With GGA-PBEsol, we obtain for a (001) film of TiNiCu2 (about 10 Å thick ({001} on the underlying tetragonal axes), with Co for the outermost Cu) a density of states within about 0.2 eV of the Fermi level of 0.681 states/eV per atom.

Calculations on the (100) surface of ordered Hf0.7Zr0.3 in Immm (film 9.6 angstroms in thickness) with HSE yield a density of states within about 0.2 eV of the Fermi level of 0.936 states/eV per atom.

Calculations on the (100) surface of BiSb3Te6 in Imm2 (film 6.5 angstroms in thickness) with HSE (remark: doubtful) yield a density of states within about 0.2 eV of the Fermi level of 0.312 states/eV per atom.

Calculations on the (110) surface of Zr2MnRh in P4/mmm (4.5 Å film) with HSE (remark: doubtful: a missing or small moment may come from starting with too little spin, or none) yield a density of states within about 0.2 eV of the Fermi level of 0.594 states/eV per atom.

Calculations on NbW4Mo in Amm2 with v2-sregTM yield a density of states within about 0.2 eV of the Fermi level of 0.421 states/eV per atom.

Calculations on La2FeCoCGe2 in Cm with DFT-LDA yield a density of states within about 0.2 eV of the Fermi level of 0.653 states/eV per atom.

With BEEF-vdW, we obtain for the (100) surface of Ag7Cu2 in C2/m (film 17.3 angstroms in thickness) a density of states within about 0.2 eV of the Fermi level of 0.289 states/eV per atom.

With r²SCAN, we obtain for the (010) surface of HfAu5 in Cmmm (film 18.1 angstroms in thickness) a density of states within about 0.2 eV of the Fermi level of 0.440 states/eV per atom.

With r²SCAN, we obtain for Ca2La3Ir2 in C2/m a density of states within about 0.2 eV of the Fermi level of 0.757 states/eV per atom.

Calculations on the (100) surface of InSn3Bi in P2_1/m (film 7.7 angstroms in thickness) with r²SCAN (remark: doubtful) yield a density of states within about 0.2 eV of the Fermi level of 0.489 states/eV per atom.

With HSE, we obtain for a (110) surface slab of HfCu2In (roughly 9 Å in thickness, outermost Cu sites occupied by Au) a density of states within about 0.2 eV of the Fermi level of 0.411 states/eV per atom.

With rev-vdW-DF2, we obtain for the (101) surface of Pt3Ga in I4/mcm (film 6.7 angstroms in thickness) a density of states within about 0.2 eV of the Fermi level of 0.886 states/eV per atom.